Calculated properties

HSE06 ΔSCF on r2SCAN geometries run on HfZrO4 (Pc), Vac_Zr defect, polar orthorhombic phase, Hf and Zr in alternate (001) planes, charge -2, atom: O with 1 O at 1.49 Å and 1 Hf at 2.12 Å, 1.7 Å from the defect (remark: such values missed their lab check) finished: O 1s XPS chemical shift vs. the equivalent site in the defect-free crystal = 1.26 eV, O 1s binding energy minus its site-averaged value in the defect-free lattice = 1.02 eV